Simulation summary

Fe5O8 (C2/m), (110) surface, 4.8 Å film by r2SCAN+rVV10 → ionization energy 5.74 eV
BaSrZn$_{2}$SiSn (11$\bar{2}$0) surface (P3m1), d$_{slab}$ = 8.9 Å by r2SCAN+SOC → ionization energy 3.41 eV
Mo$_{3}$S$_{2}$Se$_{4}$, V$_{Mo}^{0}$ (next to 1 S and 5 Se) in a sheet, supercell of 27 atoms by HISS (remark: doubtful) → ionization energy 5.67 eV
Sn$_{2}$SSe$_{3}$ (Cm), 2D form, 1 ML by PBEsol+D3 (remark: doubtful) → ionization energy 6.11 eV
LiSrAs (Pnma), (010) surface, 4.5 Å film by PBEsol → ionization energy 2.96 eV
SrO$_{2}$ (010) surface (Immm), d$_{slab}$ = 10.9 Å by TASK → ionization energy 3.45 eV
AlGaSe$_{3}$, 2D form by HSE06 → ionization energy 6.75 eV
CoSrNa$_{2}$O$_{4}$ (100) surface (I$\bar{4}$), d$_{slab}$ = 14.2 Å by r2SCAN → ionization energy 5.07 eV
KScSe2 (R-3m), (11-20) surface, 9.9 Å film by r2SCAN+rVV10 → ionization energy 4.61 eV
3R-AgScO$_{2}$ (11$\bar{2}$0) surface, d$_{slab}$ = 9.6 Å by MGGAC → ionization energy 5.06 eV
PdRb$_{2}$F$_{3}$Cl (110) surface (Amm2), d$_{slab}$ = 7.1 Å by r2SCAN → ionization energy 5.07 eV
Ga2GeTe (I-42d), (110) surface, 4.2 Å film by WC → ionization energy 4.98 eV
K$_{5}$RbAs$_{2}$ (11$\bar{2}$0) surface (P3m1), d$_{slab}$ = 14.4 Å by HSE06 → ionization energy 2.38 eV
BNbO4 (F-43m), (110) surface, 5.4 Å film by r2SCAN → ionization energy 5.35 eV
Al$_{2}$BaTe$_{4}$ (100) surface (P4/nbm), d$_{slab}$ = 12.7 Å by PBEsol → ionization energy 5.43 eV
GaInN$_{2}$, (100) surface slab, film thickness ca. 8 Å, Miller–Bravais indices {11-20} in the hexagonal parent, Sc substitution at the outermost In positions by LDA → ionization energy 4.81 eV
Cs2KI3 (P-3m1), (10-10) surface, 13.6 Å film by LDA → ionization energy 5.19 eV
SnIn$_{2}$SrO$_{6}$, (11$\bar{2}$0) surface slab, thickness ≈ 11 Å, indices referred to the ordered cell, S substituted for the outermost O by HSE06 → ionization energy 7.17 eV
CeO2, (111) film, about 9 Å thick, with S for the outermost O by HISS → ionization energy 8.77 eV
Zn$_{4}$MgSe$_{4}$Te (010) surface (Cm), d$_{slab}$ = 4.1 Å by HSE06 → ionization energy 6.43 eV
CdAuKS$_{2}$ (010) surface (P2/c), d$_{slab}$ = 16.0 Å by vdW-DF-C09 → ionization energy 4.86 eV
OsTe$_{2}$, (010) surface slab, thickness ~13 Å, Se replacing the outermost Te atoms by optB88-vdW → ionization energy 5.01 eV
Ga6Te5Se (Cm), sheet, 2 layers by r2SCAN+D3(BJ) (remark: doubtful) → ionization energy 5.11 eV
BiRbF$_{6}$ (11$\bar{2}$0) surface (R$\bar{3}$), d$_{slab}$ = 15.7 Å by LDA → ionization energy 9.97 eV